First-principles data

HSE12s predicts that tetragonal HfTiNbN3 (space group I4mm) has a calculated band gap of 0.00 eV. HLE17 gives orthorhombic Ba2SrCaO8 (space group Immm) a calculated band gap of 3.78 eV. DFT-PBEsol predicts that rhombohedral Al7N2P4As (space group R3m) has a calculated band gap of 0.00 eV. DFT-PBEsol gives tetragonal Co3Ga (space group I4/mmm) a calculated band gap of 0.00 eV. DD-r2SCANH+SOC gives monoclinic LiYCl4 (space group C2/m) (-1% uniaxial strain parallel to [010]) a calculated band gap of 7.09 eV. DFT (LDA) predicts that orthorhombic MoW2H3 (space group Cmcm) has a calculated band gap of 0.00 eV. DFT-PBEsol gives C49 zirconium disilicide a calculated band gap of 0.00 eV. Experiment gives it a band gap of 0 eV (metallic, no gap). hybrid DFT (HSE06) predicts that orthorhombic Mg2ZnCo2O5 (space group Imm2) has a calculated band gap of 2.40 eV.